First-principles data

When CoPd2Mn [Cm] is calculated with PBE, the mean distance from the Mn site to its 12 nearest neighbours is 2.712 Å.
When monoclinic MnCo3 [C2/m] is calculated with PBE, the mean distance from the Mn site to its 12 nearest neighbours is 2.499 Å.